Calculated properties

1. FeRu3Si4 (Im-3m): WC (remark: doubtful: it includes the strain energy of another functional's geometry) mixing energy relative to FeSi and RuSi in the Pm-3m structure 46.83 meV per atom